Calculated properties

Compound; Space group; Functional; Mixing enthalpy with respect to I-4m2 ScTaO4 and I-4m2 ScNbO4 [meV/atom]
ordered ScTa0.5Nb0.5O4; C222; DFT (r2SCAN); 0.346